- Ba2CaAl2As4 (C2/m), Ca vacancy: DD-RSH-CAM (remark: further charges may be stable) transition level (2+/0) above Ev 0.26 eV, transition level (2+/0) below Ec 0.64 eV, transition level (0/2-) above Ev 0.58 eV, transition level (0/2-) below Ec 0.33 eV
- Ba3SrSb2O9 (P-1), Sr vacancy, site 1b at 0 0 0.5: hybrid DFT (HSE06) triple donor level (3+/2+) above Ev 0.84 eV, triple donor level (3+/2+) below Ec 4.28 eV, double donor level (2+/+) above Ev 0.88 eV, double donor level (2+/+) below Ec 4.25 eV
- rock-salt strontia, strontium self-interstitial: r²SCAN with HSE06 band edges (remark: further charges may be stable) donor level (+/0) above Ev 4.77 eV
- Na₃VO₄·3H₂O (No. 146), vacancy on the oxygen sublattice, Wyck. 3a, frac. coords. 0 0 0.81: hybrid DFT (HSE06) (remark: further charges may be stable) double donor level (2+/+) above Ev 3.42 eV, double donor level (2+/+) below Ec 2.28 eV, donor level (+/0) above Ev 3.72 eV
- GaAlSb2 (P-4m2), Ga vacancy: r²SCAN+rVV10 with HSE06 band edges double acceptor level (-/2-) above Ev 0.34 eV, double acceptor level (-/2-) below Ec 0.76 eV, triple acceptor level (2-/3-) above Ev 0.66 eV, triple acceptor level (2-/3-) below Ec 0.44 eV
- SrMg₂Sb₂ (No. 164), vacancy on the antimony sublattice: DD-RSH-CAM (remark: further charges may be stable) double donor level (2+/+) above Ev 0.14 eV, double donor level (2+/+) below Ec 1.47 eV
- chalcopyrite CuBSe2 (I-42d), Br on Se's site: hybrid DFT (HSE06) donor level (+/0) above Ev 1.16 eV, donor ionization energy (+/0) 1.23 eV, acceptor ionization energy (0/-) 1.85 eV, acceptor level (0/-) below Ec 0.54 eV
- ScSbSe₃ (No. 160), promethium replacing antimony: hybrid DFT (HSE06) (remark: 4f levels left out) transition level (2-/4-) above Ev 0.91 eV, transition level (2-/4-) below Ec 0.32 eV
- pseudowollastonite (calcium metasilicate) (No. 15), vacancy on the oxygen sublattice, 8f site at (0.15, 0.15, 0.19): hybrid DFT (HSE06) (remark: further charges may be stable) double donor level (2+/+) above Ev 2.45 eV, double donor level (2+/+) below Ec 4.09 eV
- SrSnV2O8 (C2/c), Si on V's site: r²SCAN with HSE06 band edges donor level (+/0) above Ev 0.46 eV
- ternary skutterudite Ge₃Ir₂S₃, hydrogen interstitial defect: DD-RSH-CAM transition level (+/-) above Ev 0.18 eV, transition level (+/-) below Ec 1.25 eV
- LiAsSe2 (Cc), Sn on As's site: DD-RSH-CAM acceptor ionization energy (0/-) 0.82 eV, acceptor level (0/-) below Ec 0.57 eV